First-principles data

Formula & Space group & Case & Method & Remark & Result \\
\hline
gold molybdenum telluride Au$_4$MoTe$_4$ & P3, no. 143 & - & r2SCAN+rVV10 & - & formation enthalpy -0.04 eV/atom \\
Zn$_3$O$_2$Te & P1, no. 1 & non-spin-polarized & r2SCAN+rVV10 & - & formation enthalpy -1.23 eV/atom \\
PBr5 & P4/nmm & (100) surface & r2SCAN+rVV10 & perhaps lowered by a distortion & surface formation energy 0.14 J m-2 \\
Sc$_2$Te$_2$S & C2/c, no. 15 & - & r2SCAN+rVV10 & - & average volume per atom 26.5 A^3/atom \\
V-In compound V$_3$In & Pm$\bar{3}$n, no. 223 & - & r2SCAN & - & maximum on-site magnetic moment 1.62 μB; μ$_{0M}$ 0.00 T; unsigned degree of spin polarisation at E$_F$ 0.00 %; magnetic energy difference ΔE = E$_{other}$ − E$_{FM}$ (lowest-energy other order) -115.7 meV per magnetic atom \\
Ca5As8 & C2/m & - & r2SCAN & - & average volume per atom 25.4 A^3/atom \\
SrNbWO6 & P21/m & - & r2SCAN & - & computed VBM–CBM gap 0.00 eV \\
iron molybdenum oxide Fe$_2$MoO$_6$ & P2/c, no. 13 & - & r2SCAN+U & - & average volume per atom 12.6 A^3/atom \\